Calculated properties

formula & symmetry & theory & result \\
\hline
Sc$_{3}$Se$_{4}$ & C2/m & r2SCAN+rVV10 & bulk modulus 61 GPa \\
AgSr$_{2}$O$_{3}$ & Cmcm & hybrid DFT (HSE06) & computed least direct gap 1.97 eV; computed band gap with spin-orbit coupling 1.93 eV \\